Calculations on trigonal Cr₃TcRu₅Ge₃ in P3m1, no. 156 with PBEsol yield a formation energy of -0.19 eV per atom. With r2SCAN+D4, we obtain for LiYZrTe4 in P3m1 a formation energy of -1.26 eV per atom. Calculations on orthorhombic PdS₆Cl₂ in Cmce, no. 64 with vdW-DF3-opt2 yield a formation energy of -0.21 eV per atom. With r2SCAN, we obtain for rhombohedral Ir₃Zn in R3̄m, no. 166 a formation energy of -0.07 eV per atom. With r2SCAN+U, we obtain for monoclinic CrMoO₆ in Pm, no. 6 a formation energy of -1.66 eV per atom. Calculations on trigonal PtAu₂In₂ in P3̄m1, no. 164 with r2SCAN+rVV10 yield a formation energy of -0.17 eV per atom. Calculations on hexagonal LaRh₆InGe₃ in P6̄m2, no. 187 with r2SCAN yield a formation energy of -0.64 eV per atom. With rev-vdW-DF2, we obtain for rhombohedral Ca₂CdBr₆ in R3̄, no. 148 a formation energy of -1.68 eV per atom.